First-principles data

Calculations on Pb substituting for Ag (next to 1 Ag, 1 In and 7 La) in La3Ag3In (P-1) (1 in 12) with HSE06 yield a ΔE_sub of -1.03 eV.
Calculations on Cd substituting for Sn in Nb6FeSn2 (P31m) (1 in 6) with optB88-vdW yield an electronic DOS in a window of about ±0.4 eV centered on the Fermi energy of 0.879 states/eV per atom.
Calculations on tetragonal SrHN (110) (I4mm, no. 107) (t_film = 10.6 Å) with HSE06 yield a calculated lowest direct band-gap energy E_dir of 1.877 eV.
With r²SCAN, we obtain for Au substituting for Pd (site 3 of 4) in Nb2PtPd9 (P4/mmm) (1 in 18) an a of 3.956 angstrom, a cell length c of 11.76 angstrom, an average distance from the dopant site to its 12 nearest neighbors of 2.783 angstrom and a volumetric strain based on volume per atom of 0.787 %.
Calculations on Zr substituting for Co in Heusler MnCo2Si (Fm-3m) (1 in 16) with WC yield an electronic DOS in a window of about ±0.4 eV centered on the Fermi energy of 0.478 states/eV per atom, a degree of spin polarisation around EF of 12.53 %, a net magnetic moment of the simulation cell (spin only) of 39.35 Bohr magnetons and a largest atomic spin magnetic moment of 3.110 Bohr magnetons.
Calculations on a neutral germanium-site vacancy in cubic Pt₇Ge (Fm3̄m, no. 225) (32-atom supercell) with HSE06 yield an electronic DOS in a window of about ±0.4 eV centered on the Fermi energy of 0.799 states/eV per atom.
With PBEsol+SOC, we obtain for tetragonal Ba₂NiN₂ (001) (I4/mmm, no. 139) (t_film = 18.9 Å) a net magnetization of 0.38 μB per atom.
With HSE06, we obtain for Co4Pd3 (P3m1) an electronic DOS in a window of about ±0.4 eV centered on the Fermi energy of 0.438 states/eV per atom, a degree of spin polarisation around EF of -48.66 % and a largest atomic spin magnetic moment of 2.286 Bohr magnetons.
Calculations on a neutral gallium-site vacancy (10-fold site) in orthorhombic MnFe₆Ga₆ (Immm, no. 71) (26-atom supercell) with HSEsol yield an electronic DOS in a window of about ±0.4 eV centered on the Fermi energy of 0.337 states/eV per atom, a degree of spin polarisation around EF of -31.76 %, a net magnetic moment of the simulation cell (spin only) of 37.92 Bohr magnetons and a largest atomic spin magnetic moment of 4.193 Bohr magnetons.
With PBEsol+DMFT, we obtain for chromium-site manganese in cubic YCr₄Cu₃O₁₂ (Im3̄, no. 204) (site fraction 1/8) a maximum dynamically screened moment of a d shell in the paramagnetic state of 2.837 Bohr magnetons and a highest instantaneous on-site magnetic moment of the d electrons of 3.045 Bohr magnetons.
With HSE06, we obtain for tetragonal V₅Se₄ (101) (I4/m, no. 87) (t_film = 6.2 Å) (remark: doubtful: it includes the strain energy of another functional's geometry) a surface energy of 1.25 J m-2.
With LDA+SOC, we obtain for orthorhombic AuAl (010) (Pnma, no. 62) (t_film = 7.0 Å) a work function of 4.51 eV.
With HSEsol, we obtain for MgPt6Bi (P4/mmm) an electronic DOS in a window of about ±0.4 eV centered on the Fermi energy of 0.415 states/eV per atom.
Calculations on sulfur-site antimony in triclinic CsSnTe₂S (P1̄, no. 2) (site fraction 1/6) with PBEsol yield a ΔE_sub of 1.72 eV.
Calculations on hexagonal KZnP (112̄0) (P6̄m2, no. 187) (t_film = 10.1 Å) with r2SCAN+rVV10 yield a calculated lowest direct band-gap energy E_dir of 1.341 eV.
With r²SCAN, we obtain for a neutral nitrogen interstitial defect in trigonal K₃ZrNb₂O₉ (P3̄m1, no. 164) (30-atom cell, μi = μi(pure element)) a defect formation energy of 1.43 eV.
Calculations on niobium-site lead (14-fold site) in tetragonal Ta₄Nb₃V (P4/mmm, no. 123) (site fraction 1/12) with MACE-MPA-0 (machine-learned potential) yield a ΔE_sub of 0.81 eV.
Calculations on triclinic Pt₇SbS₈ (P1, no. 1) (dopant pair: middle) with r²SCAN yield an energy change ΔE on forming the pair from isolated defects of 0.638 eV.
Calculations on a neutral silicon-on-tin antisite (site 1 of 2) in tetragonal Sn₃Si₅ (P4̄m2, no. 115) (tin-rich, 32 atoms/cell) with r²SCAN (remark: doubtful: it includes the strain energy of another functional's geometry) yield a defect formation energy of -0.45 eV.
With r2SCAN+SOC, we obtain for Be substituting for Sn in Ti2Sn (P63/mmc) (1 in 12) (remark: doubtful: the average over energy may be far from the value at the Fermi level itself, and can even change the other way) an electronic DOS in a window of about ±0.4 eV centered on the Fermi energy of 0.843 states/eV per atom.
With r²SCAN, we obtain for 211 MAX phase Hf₂AlC (112̄0) (t_film = 8.1 Å) a work function of 3.18 eV.
With PBEsol, we obtain for the (001) surface of La2Rh2Zn (C2/c) (3.8 Å film) a work function of 2.86 eV.
Calculations on a neutral nickel-on-selenium antisite in a sheet of Ni₅SiSe₂ (32-atom supercell) with HSE06 (remark: doubtful) yield a work function of 4.49 eV.
Calculations on triclinic Rb₂Al₂SeS₃ (P1, no. 1) with r²SCAN yield a V/N of 29.4 Å3/atom.
With r2SCAN+SOC, we obtain for antimony-site silicon (next to 4 Ga) in orthorhombic Ga₃AlPSb₃ (Amm2, no. 38) (site fraction 1/12) a ΔE_sub of 0.71 eV.
Calculations on monoclinic PdAuSn₆Sb₂ (C2, no. 5) with r²SCAN yield a V/N of 25.2 Å3/atom.
Calculations on the (10-10) surface of SrPt2CuSi2 (P-3m1) (10.8 Å film) with PBEsol yield a surface energy of 1.71 J m-2.
Calculations on tetragonal SrRhAuGa₂ (110) (P4/nmm, no. 129) (t_film = 6.5 Å) with HSE06 yield a calculated energy gap of 0.00 eV.
Calculations on tetragonal WFe₅Al₄ (101) (P4/mmm, no. 123) (t_film = 11.3 Å) with BEEF-vdW yield a calculated energy gap of 0.00 eV.
With rev-vdW-DF2, we obtain for orthorhombic Pt₃Cu₂In (Cmmm, no. 65) (remark: doubtful: it includes the strain energy of another functional's geometry) a formation enthalpy of -0.25 eV atom⁻¹.
Calculations on monoclinic Au₄Ag₇Sb (C2/m, no. 12) with PET-OMAD-S (machine-learned potential) yield a shear modulus (VRH average) of 29.30 GPa, a VRH Young's modulus of 81.17 GPa, a VRH Poisson's ratio of 0.385, a speed of sound (longitudinal, polycrystalline) of 3.441 km s⁻¹, a transverse wave speed cT in a polycrystalline solid of 1.487 km s⁻¹ and a Debye temperature ΘD from the average sound velocity of 193.1 K.
With HSE12s, we obtain for orthorhombic Sc₇Co₂S₂ (Imm2, no. 44) a calculated energy gap of 0.00 eV.